Calculated properties

We ran SevenNet-l3i5 (machine-learned potential) on Pb2ZnS3 (space group C2/m) and found that its ΔEf is -0.50 eV atom⁻¹. We ran RPA@PBEsol on cubic Ta2CrFe (space group Fm-3m, cubic) (remark: doubtful: it includes the strain energy of another functional's geometry) and found that its ΔEf is -0.11 eV atom⁻¹. We ran r²SCAN on VPt (space group P4/mmm) and found that its ΔEf is -0.61 eV atom⁻¹. When Mn4Rh4BiSb3 (space group P-43m) is calculated with r2SCAN+rVV10, the ΔEf is -0.40 eV atom⁻¹. We ran PBEsol on trigonal Rh2Al3 (space group P-3m1, trigonal) and found that its ΔEf is -0.81 eV atom⁻¹. We ran LDA on trigonal HfWTiN3 (space group P-3m1, trigonal) (remark: doubtful: it includes the strain energy of another functional's geometry) and found that its ΔEf is -1.52 eV atom⁻¹. We ran HSE06 on orthorhombic Li3BiTe4 (space group Cmmm, orthorhombic) and found that its ΔEf is -0.59 eV atom⁻¹. When Be2CdHgS4 (space group I-4) is calculated with PET-OMat-S+D3(BJ) (machine-learned potential), the ΔEf is -0.77 eV atom⁻¹. When orthorhombic HfWSi (space group Fmmm, orthorhombic) is calculated with r²SCAN, the ΔEf is -0.43 eV atom⁻¹. When orthorhombic TiCu2Ir (space group Pmm2, orthorhombic) is calculated with MS2 (remark: doubtful: it includes the strain energy of another functional's geometry), the ΔEf is -0.30 eV atom⁻¹. When monoclinic cobalt metavanadate (space group C2/m, monoclinic) is calculated with rMS-RPBEl (remark: doubtful: it includes the strain energy of another functional's geometry), the ΔEf is -1.86 eV atom⁻¹. We ran RPA@PBEsol on tetragonal ZrTaRh2 (space group P4/mmm, tetragonal) (remark: doubtful: it includes the strain energy of another functional's geometry) and found that its ΔEf is -0.57 eV atom⁻¹. We ran HSE06 on tetragonal ordered Ta0.5Nb0.5Ni (space group P4/mmm, tetragonal) (remark: doubtful: it includes the strain energy of another functional's geometry) and found that its ΔEf is -0.07 eV atom⁻¹. When Rh2PdAl (space group I4/mmm) is calculated with LDA, the ΔEf is -0.44 eV atom⁻¹. We ran r²SCAN on La2Cu2GeSn (space group P-6m2) and found that its ΔEf is -0.69 eV atom⁻¹. We ran PBEsol on Ca2Ge2TeSe3 (space group Pm) and found that its ΔEf is -1.00 eV atom⁻¹.